Computed values

monoclinic Ag7Au4Sb (C2/m), neutral Ag(i), 36-atom supercell
functional: PBEsol
D(E) averaged from about 0.4 eV below to about 0.4 eV above E_F: 0.263 states/eV per atom

tetragonal NiPt8 (I4/mmm)
functional: HSE06
remark: doubtful
total magnetic moment per atom: 0.50 μB/atom

Fe2Co5Si (Pbam), (100) surface, 4.8 Å film
functional: PET-OMat-S (machine-learned potential)
E_surf: 2.48 J/m²

monoclinic Pt4S3Se7Ti (Cm)
functional: MS-B86bl
remark: doubtful: it includes the strain energy of another functional's geometry
formation energy from the elements: -0.46 eV/atom

tetragonal Bi2CaF8 (I4/mmm)
functional: PBEsol+D3(BJ)
remark: doubtful: it includes the strain energy of another functional's geometry
formation energy from the elements: -2.79 eV/atom

AlB2-type B2Mg (P6/mmm), Re(Mg), 1/24 substitution
functional: PBEsol
D(E) averaged from about 0.4 eV below to about 0.4 eV above E_F: 0.225 states/eV per atom

Ba8CuGa2 (C2/m), (001) surface, 15.0 Å film
functional: vdW-DF3-opt2
D(E) averaged from about 0.2 eV below to about 0.2 eV above E_F: 1.181 states/eV per atom

tetragonal Ag2Cl5FSn (I4mm)
functional: PET-MAD-S 1.6 (machine-learned potential)
average volume per atom: 29.4 Å³ per atom

V2MoMn (F-43m), (110) surface, 8.3 Å film
functional: WC
remark: doubtful: it includes the strain energy of another functional's geometry
E_surf: 3.24 J/m²

trigonal Hf2NbS10Zr2 (P3m1), neutral V(S) (site 8 of 10), 45-atom supercell, elemental reference states
functional: r²SCAN+rVV10
remark: doubtful: it includes the strain energy of another functional's geometry
formation energy: 3.98 eV

rhombohedral Cd4S3SnTe2 (R3m), (11-20)-oriented surface, 4.1 Å thick film
functional: BEEF-vdW
remark: doubtful: it includes the strain energy of another functional's geometry
E_surf: 0.13 J/m²

RbSnBi (P63mc), Ga substituting for Sn, 1 in 8
functional: r2SCAN
substitution energy: 0.52 eV

LuCuSi (P63/mmc), (11-20) surface, 8.1 Å film
functional: HSE06
remark: doubtful: it includes the strain energy of another functional's geometry
E_surf: 1.70 J/m²

trigonal C6MoSi4W (P3m1), Bi(Si) (site 1 of 4), 1/16 substitution
functional: r2SCAN
D(E) averaged from about 0.4 eV below to about 0.4 eV above E_F: 0.318 states/eV per atom

Na6OTe2 (P-3m1), neutral Na vacancy, 27-atom cell, from the pure elements
functional: HSE06
remark: doubtful: it includes the strain energy of another functional's geometry
formation energy: 2.67 eV

monoclinic GeSe8Si2Sn (C2)
functional: HSEsol
calculated widest gap in the density of states around E_F: 2.596 eV
calculated energy gap between occupied and unoccupied states: 2.596 eV

MgSnFeF6 (C2), (100) surface, 5.3 Å film
functional: PBEsol
ionization energy: 4.09 eV

orthorhombic AsPSr2Zn (Cmc21), (110)-oriented surface, 4.1 Å thick film
functional: HISS
calculated direct gap E_g,dir: 1.815 eV

Ni4AgAl5 (P4/mmm), (110) surface, 8.1 Å film
functional: PBEsol
D(E) averaged from about 0.2 eV below to about 0.2 eV above E_F: 0.468 states/eV per atom

monoclinic CoFe5 (P2/m)
functional: PBEsol+DMFT
calculated energy band gap: 0.00 eV

AlGe2Sb (I-42d)
functional: PBEsol
second-order elastic constant C44: 41.73 GPa
maximum zone-centre phonon frequency ω_max of the modelled cell: 361.3 cm^-1
VRH Poisson's ratio: 0.256
Vickers hardness predicted by an empirical model: 4.981 GPa
polycrystalline longitudinal sound velocity: 4.654 km s⁻¹
transverse elastic wave velocity in the polycrystal: 2.665 km s⁻¹

InSb-IV (Cmcm), Si substituting for In (site 1 of 2), 1 in 12
functional: HSE06
D(E) averaged from about 0.4 eV below to about 0.4 eV above E_F: 0.357 states/eV per atom

CaZn2AlSi (I-4m2), (100) surface, 10.0 Å film
functional: r2SCAN
average nearest-neighbor distance: 2.614 Å
z_max − z_min of the slab's atomic positions: 8.330 Å
minimum distance between any two atoms: 2.434 Å

hexagonal CoCuSn2 (P-6m2)
functional: PBEsol
remark: without LO-TO splitting
maximum zone-center phonon frequency (no LO-TO splitting): 240 cm^-1

monoclinic GaIn3P2Sb2 (Pm), neutral V(In) (site 1 of 3), 32-atom supercell, elemental reference states
functional: PBEsol
formation energy: 1.25 eV

AlGa2Ru3, (010)-oriented film, ~13 Å thick ({110} of the parent cubic lattice), outermost Ga replaced by Ge
functional: HSE06
D(E) averaged from about 0.2 eV below to about 0.2 eV above E_F: 0.502 states/eV per atom

tetragonal CoLaMnO7Sr2 (I4mm), N(O) (next to 1 Co and 1 Mn), 1/28 substitution
functional: r2SCAN
D(E) averaged from about 0.4 eV below to about 0.4 eV above E_F: 0.144 states/eV per atom
spin polarization ratio near the Fermi energy: 21.15 %
largest on-site spin moment: 3.013 μB

Ti3C2Si (P63/mmc), La substituting for Ti (6-fold site), 16.7% La
functional: PBEsol+DMFT
maximum long-time d-shell magnetic moment in the paramagnetic phase: 0.054 μB
largest equal-time local magnetic moment of any d shell: 1.540 μB

L12 AuCu3 (Pm-3m), (311)-oriented surface, 6.7 Å thick film
functional: HSE06
vacuum work function: 4.41 eV

monoclinic LaP4ScY2 (P2/m), neutral Sc(i), 32-atom supercell
functional: PBEsol
D(E) averaged from about 0.4 eV below to about 0.4 eV above E_F: 0.253 states/eV per atom

monoclinic Au4Bi2Ge (P21/m), neutral V(Bi) (next to 6 Au and 1 Ge), 28-atom supercell
functional: r2SCAN
D(E) averaged from about 0.4 eV below to about 0.4 eV above E_F: 0.387 states/eV per atom

rhombohedral N2ScZr (R-3m), (11-20)-oriented surface, 4.8 Å thick film
functional: PBEsol
D(E) averaged from about 0.2 eV below to about 0.2 eV above E_F: 0.374 states/eV per atom